Simulation summary

Task: estimate the HSE06+SOC result for BaSn₂O₃ (space group C2/c).
Answer: relaxation-time-normalized electrical conductivity of the undoped crystal along its most conductive axis at 900 K 0.00036 ×10¹⁸ per Ω m s, intrinsic conductivity per relaxation time σ/τ at 900 K along the second most conductive axis 0.00033 ×10¹⁸ per Ω m s and undoped electrical conductivity over relaxation time along the third principal axis at 900 K 0.00025 ×10¹⁸ per Ω m s

Task: estimate the HSE result for BaCa₂Ti₂H₁₄ (space group I4/mmm).
Answer: clamped-ion dielectric permittivity ε(∞) 4.89, RI 2.21, optical anisotropy Δn 0.278, reflectance R (hν < Eg) 0.142 and electronic polarizability αe 24.8 Å³ per formula unit

Q: What does r²SCAN+U give for CaV3O5 (space group P21/m) (remark: has imaginary modes)?
A: The minimum phonon frequency (negative if imaginary) is -89 cm-1 and the maximum phonon frequency is 644 cm-1.

Task: estimate the r²SCAN result for InPSe₃S (space group P1).
Answer: hole Fröhlich mass 0.73 m0 and Fröhlich-model mass m* of conduction electrons 0.92 m0

Q: What does r²SCAN+rVV10 give for Rb2MnSe2 (space group Ibam)?
A: The NN Mn–Se separation is 2.54 angstrom and the NN Rb–Se separation is 3.44 angstrom.

Q: What does HSE give for NiBr₂ (space group R3̄m)?
A: The clamped-ion dielectric permittivity ε(∞) is 4.27, the RI is 2.07, the optical anisotropy Δn is 0.262, the reflectance R (hν < Eg) is 0.121 and the electronic polarizability αe is 8.85 Å³ per formula unit.

Q: What does r²SCAN give for Ta₄Ni₂C (space group Fd3̄m)?
A: The 1D u_rms(Ta) at 298 K is 0.058 angstrom, the 1D u_rms(Ni) at 298 K is 0.071 angstrom and the 1D u_rms(C) at 298 K is 0.060 angstrom.

Task: estimate the r²SCAN result for HgGa₄P₄Se (space group R3m).
Answer: F_vib including zero-point energy at 50 K 40 meV atom⁻¹, F_vib including zero-point energy at 100 K 36 meV atom⁻¹, F_vib including zero-point energy at 200 K 18 meV atom⁻¹, F_vib including zero-point energy at 298 K -9 meV atom⁻¹, F_vib including zero-point energy at 600 K -134 meV atom⁻¹ and F_vib including zero-point energy at 1000 K -358 meV atom⁻¹